Calculated properties

tetragonal ordered Sr0.5Ca0.5RuO3 (space group P4/mmm), at 4 GPa by GGA-PBEsol -> cell volume per atom 11.5 Å³/atom
tetragonal HfNi2Si2 (hafnium nickel silicide) (space group I4/mmm), -1% biaxial strain in the (001) plane by GGA-PBEsol -> lattice strain perpendicular to the (001) planes 1.091 %